Calculated properties

According to ωB97M-V//ωB97X-D3(BJ), dissociative electron attachment to gas-phase Co(O)H₂ yielding O⁻ and CoH₂ (remark: not checked against measurements; unsure, as CCSD(T) disagrees; the double hybrid and the other functionals disagree; a species has a lower, rearranged form; the neutral has a lower form) has a thermodynamic threshold (T = 0 K) of 1.21 eV. According to rev-vdW-DF2, the bond scission of adsorbed RuH(PF₃) that gives Ru(PF₃)* and H* on ruthenium (0001) has a Ru-H separation at the saddle point for the dissociating bond of 2.15 Å, a magnitude of the TS imaginary frequency with the slab atoms held fixed of 138 cm-1, a q_Bader(ads) at the TS of -0.24 e and a zero-point energy contribution to the forward activation barrier of -0.05 eV. According to r2SCAN with HSE06 band edges, a substitutional Zr impurity at the Si site (Zr_{Si}) in 4H-silicon carbide (Wyckoff 2a site with 4 C neighbours, mean distance 1.88 Å, under the most favourable growth conditions, Δμ_Zr = -2.01 eV and Δμ_Si = -0.59 eV relative to the elemental phases) (remark: the defect may not keep this charge in a larger cell; not checked against measurements) has an energy of formation for net charge -1 with the electron chemical potential at the VBM of 6.78 eV. At the PBEsol on rescaled r2SCAN geometries level, a free-standing 0.76 nm thick (100) film of Rh (Fm-3m) (4 atomic layers, with 6.9 N atoms/nm² adsorbed in an ordered layer on the top face, 300 K, current along [001]) (remark: not checked against measurements) shows a ballistic conductance per unit width for a Fermi level shift of -0.2 eV of 14.2 G₀/nm, a ballistic conductance per unit width for a Fermi level shift of -0.1 eV of 15.8 G₀/nm, a ballistic conductance per unit width for a Fermi level shift of +0.1 eV of 12.8 G₀/nm and a ballistic conductance per unit width for a Fermi level shift of +0.2 eV of 14.0 G₀/nm. At the PBE0-D3(BJ) level, the gas-phase reaction Mo(OiPr)6 → MoH(OiPr)5 + Me2CO shows an absolute value of the TS imaginary frequency of 196 cm-1, an interatomic distance between carbon and hydrogen in the transition state, for the bond that breaks of 1.811 Å, an interatomic distance between molybdenum and oxygen in the transition state, for the bond that breaks of 2.479 Å and a transition-state Mo-H bond length (bond being formed) of 1.708 Å. According to DFT (r2SCAN), tin at the coincidence interface of copper (111) with silicon-terminated 3C-SiC(111) (areal solute density 1/0.72 nm⁻², commensurate 13:9 surface cells, θ = 13.9°, ε(SiC) = -1.4%, -1.4%) (remark: not checked against measurements; an idealized interface, with no sites tried inside the SiC) has a min E_seg vs. substitutional solute in bulk Cu (E_seg < 0: segregation favored) of -0.29 eV. According to r2SCAN+rVV10, a Mo atom (in Cl2MoO2; bonded to 2 O and 2 Cl, and to 2 Ru of the surface) of reacted MoO2Cl2 (split into Cl2MoO (on Al and Ru) and O (on Al and Ru)) on clean (110) surface of RuAl (θ = 1.00 nm⁻²) (remark: other products may be lower) has a height along the surface normal, measured from the adsorbate-free slab's topmost heavy atom of 2.0 Å. At the r2SCAN-D4/SMD//B3LYP-D4 level, the aqueous cleavage of the Sn-O bond of Sn(CH3)(OH)2-OSn(OH)2CH3 (a cluster model of a tin-oxo resist) by water (helped by NH3) (hydrolysis reaction, 3 additional explicit waters, etchant concentration 1 mol/L) (remark: this method missed its lab check; includes the metal's uptake of water; the metal may hold too few waters; forms with a further bridge, which can be much lower, were left out) shows a free energy of the pre-reaction complex with respect to the isolated reactants at 25 °C of -31.6 kJ mol⁻¹ and a ΔG(separated reactants → product complex) at 25 °C of -20.3 kJ mol⁻¹. At the PBEsol on r2SCAN geometries level, an extra Y atom in amorphous Ti37Al27C36 (relaxed from the largest voids, mean over sites) (remark: the same calculation in r2SCAN missed its lab check; a learned potential made the glass; some hops don't start from their lowest state; single hops understate the barrier to diffusion) shows a min E_m (single hop) of 1.79 eV and an E_sol(TS) of the lowest-barrier hop, ref. bulk Y of 1.39 eV. According to DFT (r2SCAN), an isolated Ga atom dissolved interstitially in a-C:H (H atomic fraction 36%) (0 charge state, average over supercells) (remark: the glass is a bond-switching model; charge or spin leaves the guest in some cells) has a QTAIM charge of Ga at the start of migration of 1.19 e, a M_tot (initial state of migration) of 1 μB, a NN distance of Ga (initial state, IS, of the migration path) of 1.73 Å and a strain energy of the glass in the initial state of migration of 4.04 eV. According to transition-state theory on optB88-vdW//r2SCAN+rVV10, the reaction HfCp2Me2 → Hf(C5H5)2Me* + Me* (HfCp2Me2 = bis(cyclopentadienyl)dimethylhafnium) on bare W(110) (1.13 nm² cell, gas at 10 Pa) (remark: r2SCAN+rVV10 missed its lab check on sticking probabilities) has a log10 of the reverse rate constant in s⁻¹ at 250 °C of 4.6. At the RPBE level, an ordered alloy with Pb substituting for 1 of 16 Si atoms in silicon (Si) (Fd3̄m, no. 227) (neutral Si₁₅Pb supercell, space group F4̄3m, uniaxial tension along [111], all other stress components relaxed) (remark: not checked against measurements; earlier instabilities weren't tested) shows an ideal tensile strength (first maximum of the true stress) of 14.8 GPa, an engineering strain corresponding to the ideal tensile strength of 15 % and a relative change in theoretical tensile strength σ_th vs. the pure host of -19.3 %. At the r2SCAN-D4//ωB97X-D3(BJ) level, the gas-phase formation of Nb(CH₃)F₄ and Al(CH₃)₂F from NbF₅ and Al(CH₃)₃ via ligand exchange (remark: not checked against measurements) shows an enthalpy of reaction at 298 K of -36.1 kJ mol⁻¹. According to optB88-vdW//r2SCAN+rVV10, the reaction GaMe3 → GaMe2* + Me* (GaMe3 = trimethylgallium) on amorphous Al2O3 with 7.2 OH per nm² (1.11 nm² cell) (remark: r2SCAN+rVV10 missed its lab check on barriers; one patch of a glass that a learned potential made; other bonds change too; the slab has a lower form) has an E_TS relative to the separated reactants of 0.38 eV. At the DFT-PBEsol level, S on Si's site in alpha-MoSi2 (I4/mmm) (remark: not checked against measurements) shows a P_min, lowest principal value of the elastic dipole tensor P_ij (P > 0 for expansion) of -1.9 eV, an intermediate eigenvalue of the elastic dipole tensor (positive for lattice expansion) of 1.7 eV and an elastic dipole tensor, max. principal value (> 0 for expansion) of 1.7 eV. At the r2SCAN molecular dynamics level, a lattice O atom given an initial recoil energy in magnesia (MgO) (Fm3̄m, no. 225) (PKA bonded to 6 Mg, 184-atom supercell, 0 K, recoil along [-0.73 -0.14 -1], 37° from the direction to a bonded neighbor, impact parameter 0.6 Å relative to the O atom 2.9 Å ahead) shows a max. KE of any other atom (E_PKA = 11.9 eV) of 1.9 eV, a max. KE of any other atom (E_PKA = 17.2 eV) of 2.6 eV, a max. KE of any other atom (E_PKA = 20.6 eV) of 3.0 eV, a max. KE of any other atom (E_PKA = 24.8 eV) of 3.8 eV, a max. KE of any other atom (E_PKA = 27.1 eV) of 5.6 eV and a max. KE of any other atom (E_PKA = 29.7 eV) of 7.7 eV. At the CCSD(T)//ωB97X-D3(BJ) level, the gas-phase dissociative electron attachment e⁻ + tBuCl → CH3CCl(CH2)CH3 + H⁻ (parent molecule: tert-butyl chloride) (remark: not checked against measurements) shows a thermodynamic threshold (T = 0 K) of 3.60 eV. According to PBEsol ΔSCF on HSE06 geometries, an O atom (bonded to 2 Si at 1.64 Å with an angle of 164°; 2.4 Å into the amorphous SiO2 from the Si0.75Ge0.25/SiO2 interface at the channel's upper face) in a stack of HfO2/SiO2 on Si0.75Ge0.25(001) strained to Si (remark: atoms' shifts narrowly missed their lab check; one small model of the interface; the alloy is an ordered stand-in) has an O 1s BE shift (vs. mean line inside the a-SiO₂ on top of the channel) of 0.12 eV, an initial-state (IS) core-level shift ΔE_IS of O 1s, with the mean binding energy inside the amorphous SiO₂ on the channel's top face taken as zero of 0.21 eV and a final-state shift ΔE_final(O 1s) from the mean line inside the a-SiO₂ on the upper channel surface of -0.09 eV. According to r2SCAN+rVV10 on rescaled rev-vdW-DF2 geometries, F in place of one Si atom in the top plane of the Si-terminated ZrSi2(021) surface (axes c < a < b, F relaxes off the site) (remark: the same calculation in rev-vdW-DF2 missed its lab check on pure metals) has an incorporation energy of F in place of Si (F supplied by gaseous HF minus ½ H₂, displaced atom going to crystalline Si) of -1.85 eV and a solute segregation energy (zero at the corresponding site 5.6 Å deep, negative where this site is more stable) of -2.88 eV. At the rev-vdW-DF2 level, the transition state for diffusion of C into the Si-terminated CoSi2(111) surface (2.0 C atoms/nm², between its most stable site up to 2.58 Å deep and that 2.58 to 5.16 Å deep) (remark: the saddle leads to a state with a displaced host atom) shows a frozen-host vibration frequency of the carbon atom for the softer of its two modes transverse to the path of 444 cm-1 and a higher frequency of the two C modes orthogonal to the reaction coordinate in a rigid host of 763 cm-1. According to HSE06 on r2SCAN geometries, an O atom (bonded to 3 In; 3.02 Å from the defect) at an O vacancy holding two H (charge 0; as two H on metals; the missing O was bonded to 1 In, 1 Ga and 1 Zn; nearest metals Zn at 1.9 Å, Ga at 1.9 Å, In at 2.3 Å, Zn at 3.4 Å and Zn at 3.5 Å) in a-InGaZnO (In:Ga:Zn = 5:1:6) (remark: such values missed their lab check; a learned potential made the glass) has a nuclear quadrupole coupling constant C_Q of ¹⁷O of 3.66 MHz. At the a collision-limit estimate on PBE0-D3(BJ) level, the gas-phase reaction La(iPr-amd)3 → La(iPr-amd)2 + iPr-amd (iPr-amd: N,N'-diisopropylacetamidinato) (remark: not checked against measurements; the functionals disagree widely) shows a log10 of the upper limit to the high-pressure-limit rate constant (s⁻¹) at 200 °C of -28.6, a log10 of the upper limit to the high-pressure-limit rate constant (s⁻¹) at 300 °C of -19.7 and a log10 of the upper limit to the high-pressure-limit rate constant (s⁻¹) at 400 °C of -13.5. At the r2SCAN-D4//PBE0-D3(BJ) level, the gas-phase reaction SiH3(NEtMe) → SiH3(NHMe) + C2H4 (remark: not checked against measurements) shows a ΔH^‡(298 K), single step of 274.4 kJ mol⁻¹. At the RPBE level, a substitutional Ag impurity at the Al site (Ag_{Al}) in scandium trialuminide (Al₃Sc) (Pm3̄m, no. 221) (remark: not checked against measurements) shows a formation energy above that of the most favorable Ag site, at the Al-rich extreme where the formation energy of a native defect falls to zero of 0.00 eV, a formation energy above that of the most favorable Ag site, at the Sc-rich extreme where the formation energy of a native defect falls to zero of 0.00 eV and a ΔE_f relative to the most stable Ag site (midpoint chemical potentials) of 0.00 eV.